With r2SCAN, we obtain for rhombohedral Ba7SnB6O18 (#148) a hole effective mass mh* in the (001) plane of 14 m0 and a mh* (∥ c) of 18 m0.

With r2SCAN, we obtain for orthorhombic SnCdP14 (#62) an effective hole mass parallel to b of 0.43 m0, a mh* (∥ c) of 2.2 m0 and a mh* (∥ a) of 5.6 m0.

With HSE06, we obtain for triclinic V9O17 (#2) a hole effective mass of 6.2 m0, a hole effective mass along the lightest direction of 2.6 m0, a hole density-of-states effective mass of 4.4 m0 and an effective valence band density of states (300 K) of 2.3e+20 cm⁻³.

With r²SCAN+U, we obtain for orthorhombic MoCd2NaF8 (#65) a mh* (∥ a) of 5.9 m0, an effective hole mass parallel to b of 25 m0 and a mh* (∥ c) of 34 m0.

Calculations on monoclinic NaHS3 (#4) with r2SCAN yield a hole effective mass at 7° from the a axis of 1.4 m0, an effective hole mass parallel to b of 2.8 m0 and a hole mass 7° off the ab-plane normal of 14 m0.

Calculations on tetragonal WCrGaO6 (#102) with r²SCAN+U yield a hole effective mass mh* in the (001) plane of 5.3 m0 and a mh* (∥ c) of 17 m0.

Calculations on Ca4MnFe3Si10O30 (P1) with r²SCAN+U yield a mh* (8° from a*) of 8.4 m0 and a hole effective mass at 7° from the b axis of 16 m0.

With r²SCAN+rVV10, we obtain for Cs3Tb3NpS8 (R-3m) a hole effective mass mh* in the (001) plane of 13 m0 and a mh* (∥ c) of 12 m0.

Calculations on MgCdZn2Te4 (I-42m) with r²SCAN+rVV10 yield a hole effective mass mh* in the (001) plane of 0.58 m0 and a mh* (∥ c) of 0.66 m0.

With r2SCAN, we obtain for monoclinic AlYGeO5 (#15) a hole mass mh at 9 degrees from [101] of 1.5 m0, a hole mass mh at 12 degrees from [10−1] of 5.8 m0 and an effective hole mass parallel to b of 6.7 m0.

With r2SCAN, we obtain for orthorhombic Np2O9P2 (#64) an effective hole mass parallel to b of 3.3 m0 and a mh* (∥ a) of 24 m0.

With r²SCAN+rVV10, we obtain for C6H4N2S4 (P21/c) a mh* (3° from a*) of 1.6 m0, an effective hole mass parallel to b of 14 m0 and a mh at 3° to [001] of 15 m0.

Calculations on NaOs2Br8 (P-1) with r²SCAN+rVV10 yield a mh* (14° from a*) of 2.2 m0, a hole mass 12° off the ab-plane normal of 2.4 m0 and a hole effective mass at 15° from the b axis of 4.0 m0.

With r²SCAN+rVV10, we obtain for Cs3Sc3TiS8 (R-3m) a hole effective mass mh* in the (001) plane of 0.47 m0 and a mh* (∥ c) of 18 m0.

Calculations on trigonal ordered Rb1.5K0.5OsO4 (#164) with r2SCAN yield a hole effective mass mh* in the (001) plane of 17 m0 and a mh* (∥ c) of 47 m0.

With r2SCAN, we obtain for monoclinic ordered Ge0.4375Si0.5625 (#6) an effective hole mass parallel to b of 0.15 m0, a mh* (∥ a) of 0.30 m0 and a mh* (∥ c) of 0.98 m0.

With r2SCAN, we obtain for trigonal Pu2TlO6 (#162) a hole effective mass mh* in the (001) plane of 5.1 m0 and a mh* (∥ c) of 5.5 m0.

With r²SCAN+rVV10, we obtain for rhombohedral Al2TlNaCl8 (#148) a hole effective mass mh* in the (001) plane of 13 m0 and a mh* (∥ c) of 6.8 m0.

Calculations on C18H24N2O4 (P-1) with r²SCAN+rVV10 yield a hole mass mh at 4 degrees from [110] of 8.5 m0 and a hole mass mh at 18 degrees from [01−1] of 13 m0.

Calculations on monoclinic FeCuAgO4 (#12) with r²SCAN+U yield a hole mass mh at 15 degrees from [10−1] of 0.53 m0, a hole mass mh at 27 degrees from [101] of 2.3 m0 and an effective hole mass parallel to b of 3.7 m0.

Calculations on monoclinic C14H15N5O6 (#7) with r²SCAN+rVV10 yield a mh* (∥ c) of 8.7 m0 and an effective hole mass parallel to b of 21 m0.

Calculations on Ca3Ge2P4 (P21/c) with r2SCAN yield an effective hole mass parallel to b of 0.55 m0, a hole mass mh at 14 degrees from [101] of 0.58 m0 and a hole mass mh at 14 degrees from [10−1] of 1.1 m0.

With r²SCAN+rVV10, we obtain for monoclinic ordered YAgTe1.5Se0.5 (#8) an effective hole mass parallel to b of 0.37 m0, a hole mass 7° off the ab-plane normal of 0.40 m0 and a hole effective mass at 7° from the a axis of 0.54 m0.

With r²SCAN+rVV10, we obtain for AgC6F5 (Cmcm) an effective hole mass parallel to b of 0.66 m0, a mh* (∥ c) of 0.74 m0 and a mh* (∥ a) of 8.4 m0.

With r²SCAN+rVV10, we obtain for rhombohedral GaYK2Br6 (#146) a hole effective mass mh* in the (001) plane of 1.1 m0 and a mh* (∥ c) of 2.2 m0.

With r2SCAN, we obtain for KRh(SeO4)2 (R-3) a hole effective mass mh* in the (001) plane of 17 m0.

With r2SCAN, we obtain for monoclinic AgPO3 (silver(I) metaphosphate) (#14) a hole effective mass at 11° from the a axis of 1.6 m0, a hole mass 11° off the ab-plane normal of 11 m0 and an effective hole mass parallel to b of 39 m0.

With r2SCAN, we obtain for orthorhombic RuLaH5 (#71) a mh* (∥ a) of 2.7 m0, a mh* (∥ c) of 3.8 m0 and an effective hole mass parallel to b of 6.8 m0.

Calculations on monoclinic C14H13NO4 (#7) with r²SCAN+rVV10 yield an effective hole mass parallel to b of 2.8 m0, a mh at 3° to [001] of 4.5 m0 and a mh* (3° from a*) of 26 m0.

Calculations on monoclinic Sc3NTe3 (#14) with r2SCAN yield a mh* (13° from a*) of 0.22 m0, a mh at 13° to [001] of 0.53 m0 and an effective hole mass parallel to b of 1.0 m0.

With r2SCAN, we obtain for orthorhombic PbS3O10 (#60) a mh* (∥ c) of 11 m0, an effective hole mass parallel to b of 27 m0 and a mh* (∥ a) of 30 m0.

Calculations on monoclinic BaTaP2O8 (#12) with r2SCAN yield an effective hole mass parallel to b of 5.0 m0.